Simulation summary

Within PET-OMat-S (machine-learned potential), Al substituting for In (4-fold site) in ScIn2S4 in Imma (1 in 8) is found to have a substitution energy E$_{sub}$ of -0.90 eV. Within SevenNet-0 (machine-learned potential), CaCuBi intermetallic in Pnma is found to have a bulk modulus B$_{0}$ of 44 GPa. Within HSE06, YPdAs2 in C2/m is found to have a density of states N(E) averaged over approximately E$_{F}$ ± 0.4 eV of 0.468 states/eV per atom. Within r2SCAN, scandium ruthenium germanide (ScRu$_{2}$Ge$_{2}$) in I4/mmm is found to have a unit cell dimension a of 4.194 Å and a lattice parameter c of 9.567 Å. Within AK13, a Ru atom occupying a W lattice site in tetragonal WO$_{3}$ in P4/ncc (1 in every 8 substituted) (remark: doubtful: the moment doesn't fit the electron count, so bands are partly filled on this k-mesh) is found to have a theoretical highest occupied to lowest unoccupied eigenvalue gap of 0.000 eV. Within r2SCAN, zirconium tantalum carbide (Zr$_{3}$TaC$_{2}$) in P$\bar{3}$m1 is found to have a cell volume per atom of 16.3 Å³/atom. Within HSE06+D3, a two-dimensional crystal of As1 I1 Te1 in P2$_{1}$/m (4-layer slab) is found to have a theoretical band-gap energy of 1.39 eV. TiV$_{2}$Mn intermetallic in Immm was studied in PBEsol, where its E$_{form}$ equals -0.17 eV atom⁻¹. Within PBEsol, a slab model of the (11$\bar{2}$0) surface of Al1 H1 Si1 Sr1 (approximately 8 Å thick) is found to have an ionization potential (IP) of 4.07 eV. Within PBEsol, Cr substituting for Al in Ta2AlC MAX phase in P63/mmc (1 in 8) is found to have a substitution energy E$_{sub}$ of 1.92 eV. Within PBEsol, a (110)-oriented surface of IrCoAl$_{2}$ intermetallic in P4/mmm (10.3 Å thick layer) is found to have a magnetization M of 0.00 μB/atom. The (110) surface of Y3ScAl4 in P4/mmm (7.4 Å film) was studied in r2SCAN, where its density of states N(E) averaged over approximately E$_{F}$ ± 0.2 eV equals 0.897 states/eV per atom.